Calculated properties

formula & system & method & remark & result \\
\hline
theta-Al$_2$O$_3$ & defect pair of a vacant aluminum site and hydrogen at an interstitial site, charge -1, spin 1/2, on the Al site with 4 O at a mean 1.77 Å, about Cs symmetry, nucleus: Al with 4 O at 1.73 to 1.79 Å, 3.19 Å from the atom with the most spin & HSE06 & the sign means little, as η is near 1 & ²⁷Al quadrupolar coupling constant -5.13 MHz; EFG asymmetry (V$_{xx}$ − V$_{yy}$)/V$_{zz}$ 0.96 \\
wurtzite AlN & defect pair of a sulfur atom occupying a nitrogen lattice site and a titanium atom occupying an aluminum lattice site, charge +1, spin 1/2, about Cs symmetry, nucleus: Al with 4 N at 1.86 to 1.91 Å, 3.26 Å from the atom with the most spin, mean of 2 alike & PBEsol on HSE06 geometries & - & ²⁷Al quadrupolar coupling constant 2.48 MHz; ∫(ρ↑ − ρ↓) dV over the atom's Voronoi cell 0.005 electrons \\